A molybdenum substitutional on silicon (Mo_Si) in 4H-silicon carbide (4H polytype, charge 0, spin 1, on the quasi-cubic site of Si, about C3v symmetry, nucleus: C with 4 Si at 1.88 to 1.89 Å, 4.35 Å from the atom with the most spin, mean of 6 alike) was studied in r2SCAN on HSE06 geometries (remark: in a test radical the isotropic part was over 25% off the all-electron value), where its isotropic ¹³C hyperfine coupling a equals 1.72 MHz and its axial ¹³C hyperfine coupling b (A∥ = a + 2b) equals 0.32 MHz. SiH4 adsorbed on Ir(211) precovered with 12.8 F per nm² (1.09 nm² cell) was studied in optB88-vdW//rev-vdW-DF2 (remark: the same calculation in rev-vdW-DF2 missed its lab check on clean surfaces; the layer rearranges into a higher form than its reference, and a lower one may exist; a pose with a barely broken bond is lower; an adsorbed state may be short-lived; it may split as it lands), where its adsorption energy (negative if bound) equals -0.66 eV. Within optB88-vdW//rev-vdW-DF2, the reaction Al(EtCp)Cl2* → AlCl2* + (EtCp)* on Al-terminated NiAl(100) (remark: the same calculation in rev-vdW-DF2 missed its lab check) is found to have an energy of the transition state relative to the gas-phase reactant of -3.35 eV. Within r2SCAN ΔSCF, an O atom (neighbours In at 2.17 Å (which has 6 O), In at 2.18 Å (6 O), In at 2.29 Å (6 O), In at 2.37 Å (6 O)) in amorphous form of In2O3 (defect-free, quenched sample 5) (remark: not checked against measurements; a learned potential made the glass) is found to have a core-level O 1s binding-energy shift (relative to its element's mean in the defect-free film) of -0.59 eV. Within optB86b-vdW, a bilayer of H-WSTe (Te-W-S from the bottom) on H-WSTe (S-W-Te from the bottom) in AbA AbA stacking (sites lettered from the bottom, anions in capitals) (remark: not checked against measurements; sensitive to the choice of valence shells) is found to have an energy relative to AbA BcB stacking of 66.45 meV per unit cell and an interlayer spacing between the facing atomic planes of 4.172 Å. The 13 non-hydroxyl O atoms (those within 4 Å of the defect) at interstitial H (charge -1; as a hydroxyl; nearest metals Zn at 2.5 Å, In at 2.8 Å, Zn at 2.9 Å, Zn at 3.1 Å and In at 3.1 Å) in In-Zn-O in the amorphous phase (In:Zn at. ratio 1:2) was studied in r2SCAN (remark: not checked against measurements; a learned potential made the glass; it may ionize in a larger cell; metals trap two of the electrons, and in HSE06 such forms are almost never as stable as charge +1; without the cell's charged background, about 0.2 eV higher per unit of positive charge), where its mean initial-state O 1s binding-energy shift (relative to the same atoms without the defect) equals 0.03 eV. An osmium substitutional on titanium (Os_Ti) in tetragonal STO (I4/mcm, #140) (charge 0, spin 1, about C1 symmetry, nucleus: Os with 6 O at 1.93 to 2.00 Å, part of the defect and with the most spin) was studied in HSE06 (remark: transition-metal guests' couplings missed their lab check; some of the distortion may be the host's own; the orbital term is left out, and may be large; the isotropic part lacks core polarization; in a test radical the isotropic part was over 25% off the all-electron value), where its axial ¹⁸⁹Os hyperfine coupling b (A∥ = a + 2b) equals 39.0 MHz. Within r2SCAN, F-doped anatase TiO2 (I41/amd) with 1.56% of the O sites substituted (9.1×10²⁰ cm⁻³) (periodic array of neutral dopants, at the undoped r2SCAN lattice, no spin-orbit coupling) (remark: not checked against measurements) is found to have a Fermi level above the conduction band edge (undoped host with as many electrons in rigid bands) of 0.317 eV and a density of states at the Fermi level (undoped host with as many electrons in rigid bands) of 5.3e+21 per eV per cm³. Within r2SCAN, Ir on Al's site in OsAl (Pm-3m) is found to have a Bader charge of Ir of -0.31 e, a magnetic moment of Ir of 0.89 μB, a relaxation volume of 3.0 Å³, a shortest Ir-Os distance of 2.61 Å and a shortest Ir-Al distance of 3.00 Å. A Si atom (bonded to 4 C at 1.85 to 1.90 Å; 3.6 Å from the defect's centre; 5.8 Å into the 4H-SiC from the interface at the Si face (0001) of 4H-SiC) at interstitial H (charge -1; 7.0 Å into the 4H-SiC from the interface at the C face (000-1) of 4H-SiC) in a stack of SiO2 on the polar faces of 4H-SiC (model 3) was studied in HSE06 (remark: one small model of the interface), where its intrinsic-atomic-orbital (IAO) charge of Si (ground state) equals 1.06 e. Within rev-vdW-DF2, the band of the rock of CH3 bonded to N (the higher in wavenumber of 2 such; one mode per cell) at the reacting site after the step SiMe3(NMe2) → SiMe3* + NMe2* on (-111)-oriented monoclinic HfO2 with a bare surface (1.3 nm² cell) (remark: such values missed their lab check in r2SCAN+rVV10; the product may have lower forms) is found to have a harmonic wavenumber of 1168 cm-1. gaseous PtOBr2 (name: dibromooxoplatinum) was studied in G0W0@ωB97X-D3(BJ)//ωB97X-D3(BJ) (remark: not checked against measurements; a ground state's spin is unsure), where its binding energy of occupied level 7 (counted from the highest, with levels of like energy grouped) equals 11.3 eV, its binding energy of occupied level 8 (counted from the highest, with levels of like energy grouped) equals 11.5 eV, its binding energy of occupied level 9 (counted from the highest, with levels of like energy grouped) equals 11.6 eV, its binding energy of occupied level 10 (counted from the highest, with levels of like energy grouped) equals 12.0 eV, its binding energy of occupied level 11 (counted from the highest, with levels of like energy grouped) equals 12.0 eV and its binding energy of occupied level 12 (counted from the highest, with levels of like energy grouped) equals 12.3 eV. Within r2SCAN-D4/SMD//B3LYP-D4, the aqueous cleavage of the Si-O bond of Si(OH)3-OSi(NH2)3 (a cluster model of silicon oxynitride) by acid hydrolysis with H3O⁺ (3 further explicit waters, etchant at 1 mol/L, associative path) (remark: this method missed its lab check; the change with temperature is unreliable) is found to have a log10 of the Eyring rate per bond in s⁻¹ (80 °C, 1 mol/L of etchant) of -1.3 and a log10 of the Eyring rate per bond in s⁻¹ (160 °C, 1 mol/L of etchant) of 1.5. An H atom (neighbours In at 1.88 Å (which has 4 O), In at 2.07 Å (5 O); nearest O at 2.60 and 2.75 Å) at an O vacancy holding one H (charge +1; as H on metal; the missing O was bonded to 4 In; nearest metals In at 2.0 Å, In at 2.2 Å, In at 2.4 Å, In at 2.6 Å and In at 3.3 Å) in amorphous In-Ga oxide (In:Ga = 3:1) was studied in r2SCAN (remark: such values missed their lab check, which had only other elements; a learned potential made the glass), where its quadrupole coupling C_Q of ²H equals 0.043 MHz and its field-gradient asymmetry η equals 0.27. Within optB86b-vdW on r2SCAN geometries, interstitial Mg in Ti2AlN (P63/mmc) (remark: not checked against measurements; it pushes an atom of Al off its site) is found to have a solution energy (against bulk Mg) of 3.21 eV. the reaction HCOOH* → HCOO* + H* on Ru(10-15) precovered with 8.9 O per nm² (1.35 nm² cell) was studied in harmonic transition-state theory on r2SCAN+rVV10//rev-vdW-DF2 (remark: the same calculation in rev-vdW-DF2 missed its lab check on clean surfaces' barriers; the layer rearranges into a higher form than its reference, and a lower one may exist; the search may have missed a lower arrangement of the layer), where its log10 of the forward rate constant in s⁻¹ (200 °C) equals 4.5, its log10 of the forward rate constant in s⁻¹ (300 °C) equals 6.1, its log10 of the forward rate constant in s⁻¹ (400 °C) equals 7.2 and its log10 of the backward rate constant in s⁻¹ (300 °C, per site at unit coverages) equals 3.1.